Formula & Case & Theory & Remark & Result \\
\hline
c-BN:Mg (F-43m) with Mg_B on 6.25% of B sites, 5.3×10²¹ cm⁻³ & periodically repeated neutral dopants, lattice constants fixed at the undoped r2SCAN values, no SOC & TASK on r2SCAN geometries & not checked against measurements & E$_{v}$(doped) − E$_{v}$(undoped) for the lowest sublevel of the split edge -1.037 eV; SW of the lowest VBM sublevel 18 %; doping-induced shift of the second-lowest sublevel of the split valence band edge 0.329 eV; second-lowest-sublevel spectral weight of the split valence band edge E$_{v}$ 76 % \\
2H-MoTe2 (P63/mmc) with As on 1% of the Te sites (2.6×10²⁰ cm⁻³) & bulk layered crystal, periodic array of neutral dopants, at the undoped r2SCAN+rVV10 lattice, no spin-orbit coupling & r2SCAN on r2SCAN+rVV10 geometries & not checked against measurements & doping-induced shift of the lowest level of the split valence band edge (minority spin) -0.195 eV; spectral weight of the lowest minority-spin level formed by the splitting of the top of the valence band 12 %; energy shift on doping of the second-lowest component of the split valence band maximum in the minority-spin channel 0.067 eV; spectral weight of the second-lowest VBM-derived level (minority spin) 84 % \\
Zn-substituted AlAs (F-43m, 3.12% Zn occupancy on the Al site, 6.8×10²⁰ cm⁻³) & periodically repeated neutral dopants, lattice constants fixed at the undoped r2SCAN values, no SOC & LAK on r2SCAN geometries & not checked against measurements & E$_{v}$(doped) − E$_{v}$(undoped) for the lowest sublevel of the split edge -0.498 eV; SW of the lowest VBM sublevel 7 %; doping-induced shift of the second-lowest sublevel of the split valence band edge 0.121 eV; second-lowest-sublevel spectral weight of the split valence band edge E$_{v}$ 91 % \\